Calculated properties

We ran r2SCAN on ordered Ba1.5Sr0.5HfSe4 (space group C2, No. 5) and found that its mean Se NN distance is 2.513 Å.
When Ba2CaB2Se5S (space group P1) is calculated with HSE06, the mean Se NN distance is 1.946 Å.
We ran HSE06+D3 on Y2H2Se3S (space group Pm, No. 6) and found that its mean Se NN distance is 1.898 Å and its mean S NN distance is 2.762 Å.
We ran r2SCAN+D3(BJ) on ordered YInSe1.5S1.5 (space group Cm, No. 8) and found that its mean Se NN distance is 2.638 Å and its mean S NN distance is 2.524 Å.
We ran rVV10 on AsSe4SF (space group P1, No. 1) and found that its mean Se NN distance is 2.337 Å.
We ran HSE06 on Hg2AgBSe2S2 (space group Pmn21, No. 31) and found that its mean Se NN distance is 2.084 Å.
We ran r2SCAN on TaRb3TeSePo2 (space group Cm, No. 8) and found that its mean Se NN distance is 2.366 Å and its mean Te NN distance is 2.621 Å.
We ran r2SCAN on Na4Hg4TeSe3 (space group Cm) and found that its mean Se NN distance is 2.514 Å and its mean Te NN distance is 2.682 Å.
When GaAgP2Se2S4 (space group P1, No. 1) is calculated with r2SCAN+D3(BJ), the mean Se NN distance is 2.201 Å.
We ran PBEsol on Ag2AlBTe2Se2 (space group C2) and found that its mean Se NN distance is 2.074 Å and its mean Te NN distance is 2.272 Å.
We ran HSE06 on TiSrBaSeS3 (space group P21, No. 4) and found that its mean Se NN distance is 2.380 Å.
We ran rVV10 on AsSe3S2F (space group P1, No. 1) and found that its mean Se NN distance is 2.261 Å.